Simulation summary

formula & space group & functional & average volume per atom [A^3/atom] \\
\hline
cubic MnPt7 & Fm-3m & r²SCAN & 15.2 \\
Li5BiS4 & P2/m & HSE06 & 17.9 \\